Calculated properties

hexagonal La<sub>2</sub>O<sub>3</sub>, Mg-on-La substitution (Mg<sub>La</sub>) | HSE06 (remark: r2SCAN misplaces the host's 4f levels; the host's gap may be too narrow; not checked against measurements) | transition level above valence band (+2/+1): 0.52 eV | transition level below conduction band (+2/+1): 4.71 eV | transition level above valence band (+1/-1): 1.33 eV | transition level below conduction band (+1/-1): 3.91 eV
monoclinic As2Se3 (space group P21/c), Rh on As's site, on the 4e site with 3 Se neighbours at a mean 2.42 Å | G0W0 from r2SCAN + r2SCAN+rVV10 relaxation energies (remark: less sure for a partly filled d or f shell; a charge may not be stable; an unsure finite-size correction; not converged with the cell's size; not checked against measurements) | transition level above valence band (-3/-4): 2.03 eV
4H-SiC (space group P6<sub>3</sub>mc, #186), Mg–Mg complex (Mg<sub>Si</sub>–Mg<sub>Si</sub>), hk configuration on the Si sublattice, M = 2 μB (q = 0) and 3 μB (q = -1), metastable geometry in the -1 charge state | r²SCAN (remark: the spin is unsure; may be a broken-symmetry spin state; this method missed its lab check) | transition level above valence band (0/-1): 0.41 eV | transition level below conduction band (0/-1): 2.20 eV
interstitial Zr in a-SiCN:H with 39 at.% H, energetically preferred site of each cell, arithmetic mean over cells | r2SCAN+rVV10 on r2SCAN geometries (remark: not checked against measurements; the glass is a bond-switching model; inside a band) | transition level above valence band (+3/+2): -0.53 eV
Si2CN4 (space group Aea2), Sb on C's site | r2SCAN with HSE06 band edges (remark: the carriers may be the host's own; a charge may not be stable; the host's gap may be too narrow; this method missed its lab check) | transition level above valence band (-1/-2): 4.96 eV | transition level below conduction band (-1/-2): 0.82 eV
Ga7AlAs8 (space group F-43m), interstitial F, an ordered alloy | HSE06 (remark: a lower state may be missing; spin-orbit coupling matters here, and is left out; this method missed its lab check) | transition level above valence band (+1/-1): 0.17 eV | transition level below conduction band (+1/-1): 1.32 eV
rhombohedral BaTiO<sub>3</sub>, Mn-on-Ti substitution (Mn<sub>Ti</sub>) | DD-RSH-CAM (remark: not converged with the cell's size; less sure for a partly filled d or f shell; this method missed its lab check) | transition level above valence band (+3/+2): 1.03 eV | transition level below conduction band (+3/+2): 4.16 eV
ordered Hf<sub>0.5</sub>Zr<sub>0.5</sub>O<sub>2</sub> (space group Pc, #7), Fe-on-Hf substitution (Fe<sub>Hf</sub>), μ<sub>tot</sub>(q = -1) = 5 μB, μ<sub>tot</sub>(q = -2) = 4 μB | HISS (remark: this method missed its lab check) | transition level above valence band (-1/-2): 3.65 eV | transition level below conduction band (-1/-2): 2.85 eV
zinc-blende GaAs (space group F-43m, #216), Fe at an interstitial site (Fe<sub>i</sub>), N↑ − N↓ equivalent to 4 μB at q = +2 and 3 μB at q = +1, higher-lying local minimum at q = +1 | HISS (remark: this method missed its lab check) | transition level above valence band (+2/+1): 0.42 eV | transition level below conduction band (+2/+1): 1.30 eV
substitutional Pb on the Se site in freestanding 2H-MoSe<sub>2</sub> monolayer | rev-vdW-DF2 (remark: such values missed their lab check) | transition level above valence band (-1/-2): 1.94 eV | transition level below conduction band (-1/-2): -0.45 eV | transition level relative to the vacuum level (-1/-2): -3.59 eV
HfSiO<sub>4</sub> (space group I4<sub>1</sub>/amd, #141), Bi-on-Si substitution (Bi<sub>Si</sub>) | HSE06 (remark: spin-orbit coupling matters here, and is left out; a charge may not be stable; the carriers may be the host's own; the host's gap may be too narrow; this method missed its lab check) | transition level above valence band (-3/-4): 6.64 eV | transition level below conduction band (-3/-4): 0.60 eV
ordered Mg<sub>0.5</sub>Zn<sub>0.5</sub>O (space group Pmc2<sub>1</sub>, #26), Nb-on-Zn substitution (Nb<sub>Zn</sub>), alloy with ordered site occupancies | HSE06 (remark: less sure for a partly filled d or f shell; the host's gap may be too narrow) | transition level above valence band (+3/+2): 2.23 eV | transition level below conduction band (+3/+2): 1.64 eV | transition level above valence band (+2/+1): 3.33 eV | transition level below conduction band (+2/+1): 0.54 eV
wurtzite GaN (space group P6<sub>3</sub>mc, #186), Si–Mn complex (Si<sub>Ga</sub>–Mn<sub>Ga</sub>), global-minimum configuration found for each charge state | DD-r2SCAN (remark: not checked against measurements) | transition level above valence band (+1/0): 1.41 eV | pressure coefficient of the transition level's height above the valence band (+1/0): 14 meV/GPa | pressure coefficient of the transition level's depth below the conduction band (+1/0): 23 meV/GPa
β-Ga2O3 (space group C2/m), Be on Ga's site next to a vacancy of O, in its lowest form at each charge | HSE06 (remark: its two charges lie on unlike sites or axes; not checked against measurements) | transition level above valence band (+1/-1): 3.56 eV | pressure coefficient of the transition level's height above the valence band (+1/-1): 8 meV/GPa | pressure coefficient of the transition level's depth below the conduction band (+1/-1): 39 meV/GPa
hexagonal BN, As at an interstitial site (As<sub>i</sub>) | HSE06 (remark: a lower state may be missing; the host's gap may be too narrow; this method missed its lab check) | transition level above valence band (-1/-3): 4.61 eV | transition level below conduction band (-1/-3): 0.91 eV
diamond-cubic Ge, vacancy–In complex (v<sub>Ge</sub>–In<sub>Ge</sub>), μ<sub>tot</sub>(q = 0) = 1 μB, μ<sub>tot</sub>(q = -1) = 0 μB | HSE06 (remark: it has rearranged away from the named sites; a lower electronic state was found; the spin is unsure; depends on the cell's size) | transition level above valence band (0/-1): 0.13 eV | transition level below conduction band (0/-1): 0.66 eV